First-principles data

DFT (PBEsol) run on AuLu₂O₂ [I4/mmm] finished: C33 = 157.5 GPa, C44 = 22.85 GPa, directionally averaged bare plasma frequency = 4.410 eV, basal-plane Drude plasma energy ħω_p = 5.379 eV, Drude ħω_p (c-axis component) = 0.677 eV, product of resistivity and electron mean free path, averaged over directions = 21.39 10⁻¹⁶ Ω m²
rVV10 run on Pt₃TeSe₅ [P3m1] finished: C33 = 45.38 GPa, C44 = 25.72 GPa, Hill-averaged Poisson ratio = 0.270
HSE06 hybrid DFT run on LuIrSi3 [I4mm] finished: C33 = 271.8 GPa, C44 = 63.38 GPa, Hill-averaged Poisson ratio = 0.304, longitudinal wave speed c_L in a polycrystal = 5.099 km/s, polycrystalline transverse sound velocity = 2.703 km/s, Debye temperature from elastic constants = 352.5 K
DFT (PBEsol) run on Rh₄VMg₃ [P4/mmm] finished: C33 = 218.2 GPa, C44 = 78.79 GPa, Hill-averaged Poisson ratio = 0.291, longitudinal wave speed c_L in a polycrystal = 5.716 km/s, polycrystalline transverse sound velocity = 3.104 km/s, Debye temperature from elastic constants = 426.6 K
r2SCAN meta-GGA run on Ag₂BaSe₂ [I4/mmm] finished: C33 = 87.24 GPa, C44 = 15.68 GPa, Hill-averaged Poisson ratio = 0.327, longitudinal wave speed c_L in a polycrystal = 3.444 km/s, polycrystalline transverse sound velocity = 1.746 km/s, Debye temperature from elastic constants = 199.1 K
BEEF-vdW run on NbWSe3Te [P3m1] finished: C33 = 15.58 GPa, C44 = 4.67 GPa, Hill-averaged Poisson ratio = 0.233
DFT (PBEsol) run on KGaSi [P63/mmc] finished: C33 = 46.19 GPa, C44 = 13.43 GPa, Hill-averaged Poisson ratio = 0.206, longitudinal wave speed c_L in a polycrystal = 4.974 km/s, polycrystalline transverse sound velocity = 3.028 km/s, Debye temperature from elastic constants = 333.7 K
DFT (PBEsol) run on Pt₂WTi₃ [P4/mmm] finished: C33 = 336.1 GPa, C44 = 62.92 GPa, directionally averaged bare plasma frequency = 4.652 eV, basal-plane Drude plasma energy ħω_p = 4.914 eV, Drude ħω_p (c-axis component) = 4.076 eV, product of resistivity and electron mean free path, averaged over directions = 9.287 10⁻¹⁶ Ω m²